With r2SCAN on r2SCAN+rVV10 geometries, we obtain for a surface O atom (bonded to 2 Ga, and to Si of the adsorbate; 0.4 Å below the adsorbate-free surface's top heavy atom) beside reacted SiMe3Cl (split into C3H9Si (on O) and Cl (on Zn)) on bare amorphous InGaZnO4 (coverage 0.86 per nm²) (remark: one small patch, and a learned potential made the glass; other products may be lower) a ground-state Bader charge of O of -1.44 e and a Bader atomic charge q(O) in the core-hole final state, hole charge counted of -0.87 e.